DFT results

According to GGA-PBE, hexagonal TaW4CN4 in P-6m2, No. 187 (remark: doubtful: the k-mesh, or the interpolation on it, may be too coarse) has a density of states N(E) averaged over approximately EF ± 0.2 eV of 0.382 states/eV per atom.

At the r²SCAN level, tetragonal Ta5NbSb2 in P-4m2, No. 115 (biaxially strained by -2% in the (001) plane) shows a density of states N(E) averaged over approximately EF ± 0.2 eV of 0.320 states/eV per atom, a strain-induced change in total energy of 20.54 meV atom⁻¹ and a mean in-plane stress σ∥ (positive = tensile) of -9.251 GPa.